First-principles data

| Crystal | Symmetry | System | Method | Remark | Isotropic ¹⁷O HFCC [MHz] | Uniaxial hyperfine constant b of the oxygen-17 nucleus (A∥ = a + 2b) [MHz] | e²qQ/h for ¹⁷O [MHz] | Voronoi spin population of the atom [electrons] |
|---|---|---|---|---|---|---|---|---|
| monoclinic HfO2 | No. 14 | complex of substitutional N on the O site and the Li interstitial, charge +1, spin 1/2, on the O site with 3 Hf at a mean 2.08 Å, about C1 symmetry, nucleus: O with 3 Hf at 2.03 to 2.16 Å, 2.86 Å from the atom with the most spin | PBEsol on HSE06 geometries | this charge is never the stable one | -7.11 | -5.05 | 0.69 | 0.031 |